First-principles data

ordered Ba0.5Sr0.5PbSn [P2/m]
functional: r2SCAN
density: 6.82 g/cm³
energy above competing phases: 18 meV/atom
cohesive energy: 3.27 eV/atom
states at Fermi level: 0.03 per eV per atom

F4MnZn [I41md]
functional: r²SCAN+U
largest atomic moment: 4.23 μB
magnetisation: 0.00 T
lead of parallel spins over the best other order: -9 meV per magnetic atom